DFT results

Crystal & System & Theory & Remark & Outward E$_{kin}$ of OH after escape (estimate for 6.542 eV recoil) [eV] & Outward E$_{kin}$ of OH after escape (estimate for 6.903 eV recoil) [eV] & Outward E$_{kin}$ of OH after escape (estimate for 8.644 eV recoil) [eV] \\
\hline
hydroxylated monoclinic HfO2(-111), with 2.3 terminal OH and 2.3 bridging OH per nm² & recoil ejection of OH from the surface, whole OH group kicked along the outward surface normal, 1 O–Hf bond to the surface, group's O atom 0.57 Å below the topmost atom, 1.31 nm² cell, 0 K & r2SCAN molecular dynamics & not checked against measurements & 0.13 & 0.50 & 2.18 \\